| compound | space group | theory | electron mass (along a) [m_e] | electron mass (along c) [m_e] | electron mass (along b) [m_e] |
|---|---|---|---|---|---|
| Na3Ca2NbO6 | Fddd | r²SCAN | 1.1 | 2.3 | 3.0 |